{"formula": "K₃Ag₃As₂", "sg": "I4̄3m", "xc": "r2SCAN meta-GGA", "formation energy [eV/atom]": -0.25}
{"formula": "Lu₁₇Al₁₅O₄₈", "sg": "R3̄", "xc": "HSE06 hybrid DFT", "computed band gap [eV]": 6.01}